- CaIr2GaSi (space group P4/nmm), (201) surface: r2SCAN meta-GGA work function 3.69 eV
- tetragonal SbTe3 (space group P4/mmm), (103) facet: r²SCAN+rVV10 work function 4.68 eV
- fluorite-type AuAl2, (331) facet: r2SCAN meta-GGA work function 4.48 eV
- naldrettite (Pd2Sb), (110) facet: r2SCAN meta-GGA work function 4.55 eV
- monoclinic FeCoB2 (space group P21/m), (012) facet: r2SCAN meta-GGA work function 5.15 eV
- monoclinic Fe3Pd8 (space group C2/m), (112) facet: r2SCAN meta-GGA work function 4.65 eV
- orthorhombic LaRhGa4 (space group Cmcm), (112) facet: r2SCAN meta-GGA work function 3.92 eV
- HfZr4C5 (space group I4/mmm), (001) surface: r2SCAN meta-GGA work function 4.04 eV
- hexagonal YZrB4 (space group P6/mmm), (0001) facet: r2SCAN meta-GGA work function 3.12 eV
- orthorhombic ScCuSi (space group Pnma), (100) facet: r2SCAN meta-GGA work function 2.23 eV
- tetragonal Sc2AlSi2 (space group P4/mbm), (211) facet: r²SCAN+rVV10 work function 4.18 eV
- GaTa4Se8 (space group F-43m), (210) surface: r2SCAN meta-GGA work function 4.46 eV
- cubic USn3 (space group Pm-3m), (110) facet: r2SCAN meta-GGA work function 3.64 eV
- orthorhombic Sm3NiSi2 (space group Pnma), (102) facet, no spin: GGA-PBEsol work function 2.94 eV
- monoclinic Mg2In7 (space group C2/m), (203) facet: r2SCAN meta-GGA work function 4.07 eV
- Ta6O (space group C2/m), (001) surface: r2SCAN meta-GGA work function 4.59 eV
- monoclinic Pr2CuSi2 (space group C2/m), (10-1) facet: r2SCAN meta-GGA work function 3.00 eV
- orthorhombic HfPS (space group Immm), (011) facet: r2SCAN meta-GGA work function 5.24 eV
- monoclinic TlSb (space group C2/m), (401) facet: r2SCAN meta-GGA work function 3.76 eV
- rhombohedral As3Se2 (space group R-3m), (01-12) facet: r²SCAN+rVV10 work function 4.85 eV
- Fe9ZnGe2 (space group P4/mmm), (113) surface: r2SCAN meta-GGA work function 4.71 eV
- orthorhombic Nd2Co3Al9 (space group Cmcm), (110) facet, no spin: r2SCAN meta-GGA work function 4.23 eV
- orthorhombic Tb3Ga8 (space group Immm), (114) facet: r2SCAN meta-GGA work function 4.04 eV
- CaZn2Ge2 (space group I4/mmm), (114) surface: r²SCAN+rVV10 work function 3.96 eV
- LaIr2Ge2 (space group P4/nmm), (103) surface: r2SCAN meta-GGA work function 4.08 eV
- LiHfAu4 (space group C2/m), (001) surface: r2SCAN meta-GGA work function 3.29 eV
- La2B3C2 (space group Cmmm), (100) surface: r2SCAN meta-GGA work function 3.09 eV
- Sb3TeSe3 (space group I-43m), (110) surface: r²SCAN+rVV10 work function 4.08 eV
- Fe4Ge (space group I4/m), (101) surface: r2SCAN meta-GGA work function 3.80 eV
- CaRh3C (space group Pm-3m), (110) surface: r2SCAN meta-GGA work function 3.78 eV
- trigonal V2Mn3Ga (space group P-3m1), (11-20) facet: r2SCAN meta-GGA work function 4.55 eV
- monoclinic Rh5Pt2 (space group C2/m), (001) facet: r2SCAN meta-GGA work function 4.70 eV